According to PBEsol, Al₃ZnLi₂Ni₃Sc₃ in Imm2, orthorhombic has a mean atomic volume of 14.3 Å³/atom.
At the r2SCAN+rVV10 level, MgZrSb in P4/nmm shows a mean atomic volume of 23.0 Å³/atom.
According to r2SCAN+SOC, Pd6Pt2Zn3Cd in I4mm has a mean atomic volume of 14.8 Å³/atom.
At the PBEsol level, AgNiTi in I4mm, tetragonal shows a mean atomic volume of 14.2 Å³/atom.
According to PBEsol, AlIr₃YB in P6₃/mmc, hexagonal has a mean atomic volume of 15.1 Å³/atom.
According to PBEsol, Co₂SrSb₂ in I4/mmm, tetragonal has a mean atomic volume of 20.4 Å³/atom.
At the PBEsol+D3(BJ) level, WU₂ in I4/mmm, tetragonal shows a mean atomic volume of 17.8 Å³/atom.
At the MACE-MPA-0 (machine-learned potential) level, CuNaCsP in P2₁/m, monoclinic shows a mean atomic volume of 28.7 Å³/atom.